First-principles data

α-cristobalite SiO2(101) terminated by 4.9 non-geminal single silanol groups per nm², reaction La-O-H* + Hf(NMe2)4 → La-O-Hf(NMe2)3* + HNMe2 (next cycle's ligand exchange; following O-H* + LaCp3 → O-La(C5H5)2* + CpH and then O-La(C5H5)2* + H2O → O-La(C5H5)(OH)* + CpH and then O-La(C5H5)(OH)* + H2O → O-La(OH)2* + CpH; the grafted La is bonded to two O and two OH of the surface), surface cell area 1.63 nm²; ωB97M-V//r2SCAN+rVV10 (remark: r2SCAN+rVV10 missed its lab check on barriers; a barrierless path may exist; a lower path may exist); E_TS − E(separated reactants) -1.84 eV; reverse barrier from the adsorbed products 1.22 eV; overall energy barrier including desorption (largest rise from any state to a later one) 1.24 eV